DFT results

Q: What does LC-ωPBE give for Cd1 O14 Pb3 Ta4 [R-3m, #166] (remark: doubtful: it includes the strain energy of another functional's geometry)?
A: The energy of mixing from Pb2Ta2O7 and Cd2Ta2O7 in the Fd-3m structure is -29.09 meV/atom.